DFT results

HSE06 on r2SCAN geometries gives an O atom (bonded to 3 Ga; 3.79 Å from the defect) at interstitial H (charge -1; as a hydroxyl; nearest metals Zn at 2.3 Å, Ga at 2.3 Å, Ga at 2.4 Å, Ga at 2.7 Å and Ga at 3.0 Å) in a-Ga-Zn-O (cation ratio Ga:Zn = 5:1) (remark: such values missed their lab check; a learned potential made the glass; metals trap two of the electrons; includes a lasting rearrangement of the glass) an oxygen-17 quadrupolar coupling C_Q of 4.21 MHz.
HSE06 on r2SCAN geometries gives an O atom (bonded to 4 In at 2.20 to 2.33 Å) in amorphous In-Zn oxide (In:Zn = 2:1) (defect-free, quenched sample 6) (remark: such values missed their lab check; a learned potential made the glass) an oxygen-17 quadrupolar coupling C_Q of 1.82 MHz.
HSE06 on r2SCAN geometries gives an O atom (bonded to 2 In and 1 Ga; to 2 In and 2 Ga without the defect; 3.62 Å from the defect) at interstitial H (charge -1; as a hydroxyl; nearest metals Ga at 2.3 Å, Zn at 2.6 Å, In at 2.7 Å, Ga at 2.7 Å and Ga at 3.0 Å) in amorphous In-Ga-Zn-O (In:Ga:Zn = 3:2:1) (remark: such values missed their lab check; a learned potential made the glass; it may ionize in a larger cell; metals trap two of the electrons, and in HSE06 such forms are almost never as stable as charge +1) an oxygen-17 quadrupolar coupling C_Q of 4.00 MHz.
HSE06 on r2SCAN geometries predicts that an O atom (bonded to 2 In, 1 Ga and 1 Zn; 3.20 Å from the defect) at an O vacancy holding one H (charge -1; as H on metal; the missing O was bonded to 1 Ga and 3 Zn; nearest metals Zn at 1.6 Å, Zn at 1.8 Å, Ga at 1.9 Å, Zn at 2.0 Å and In at 3.4 Å) in InGaZnO4 in the amorphous phase (remark: such values missed their lab check; a learned potential made the glass; metals trap two of the electrons, and in HSE06 such forms are almost never as stable as charge +1) has an oxygen-17 quadrupolar coupling C_Q of -3.00 MHz.
LAK on r2SCAN geometries predicts that an O atom (neighbours Zn at 1.94 Å (which has 4 O), Zn at 2.03 Å (4 O), Zn at 2.03 Å (4 O), Zn at 2.06 Å (3 O); 2.98 Å from the defect) at interstitial H (charge -1; as H on metal; nearest metals Zn at 1.7 Å, Zn at 1.8 Å, Zn at 2.3 Å, Zn at 2.4 Å and Zn at 2.7 Å) in a-Ga-Zn-O (cation ratio Ga:Zn = 1:1) (remark: such values missed their lab check; a learned potential made the glass; usually not the lowest form at this charge; includes a lasting rearrangement of the glass) has an oxygen-17 quadrupolar coupling C_Q of -2.54 MHz and a quadrupolar asymmetry of 0.59.
HSE06 on r2SCAN geometries gives an O atom (bonded to 5 In at 2.16 to 2.60 Å) in a-In-Ga-O (cation ratio In:Ga = 2:1) (defect-free, quenched sample 3) (remark: such values missed their lab check; a learned potential made the glass) an oxygen-17 quadrupolar coupling C_Q of 2.01 MHz.